First-principles data

Mg2BrI3 (No. 6), ultrathin sheet, 3 ML by r2SCAN+rVV10 => CBM effective mass 0.42 m₀
CaGe2O5 (No. 55), Si_O (site 3 of 4), site fraction 1/20 by r2SCAN+D3(BJ) => energy of substitution 5.2 eV
Sr3AlO (No. 221), neutral V_Sr, relative to the pure elements, supercell of 40 atoms by optB88-vdW (remark: doubtful) => defect formation energy 2.0 eV
Si3C (No. 164), neutral V_Si (next to 4 Si), supercell size: 32 atoms by r2SCAN => density of electronic states g(E) within roughly 0.4 eV on either side of the Fermi level 0.171 states/eV per atom